{"formula": "the gas-phase reaction AsEt → As + Et", "xc": "CCSD(T)//PBE0-D3(BJ)", "bond dissociation enthalpy at 298 K [kJ/mol]": 214.1}
{"formula": "gas-phase reaction ReCp(CO)2(PEt3) → ReCp(CO)(PEt3) + CO", "xc": "ωB97M-V//PBE0-D3(BJ)", "remark": "not checked against measurements", "bond dissociation enthalpy at 298 K [kJ/mol]": 279.5, "Gibbs energy of reaction at 298 K and 1 bar [kJ/mol]": 233, "Gibbs energy of reaction at 500 K and 1 bar [kJ/mol]": 200, "Gibbs energy of reaction at 700 K and 1 bar [kJ/mol]": 166}
{"formula": "gas-phase reaction AgH → Ag + H", "xc": "ωB97M-V//PBE0-D3(BJ)", "remark": "not checked against measurements", "bond dissociation enthalpy at 298 K [kJ/mol]": 234.6, "Gibbs energy of reaction at 298 K and 1 bar [kJ/mol]": 210, "Gibbs energy of reaction at 500 K and 1 bar [kJ/mol]": 192, "Gibbs energy of reaction at 700 K and 1 bar [kJ/mol]": 174}
{"formula": "the gas-phase reaction NbI3 → NbI2 + I", "xc": "CCSD(T)//PBE0-D3(BJ)", "remark": "not checked against measurements", "bond dissociation enthalpy at 298 K [kJ/mol]": 282.9}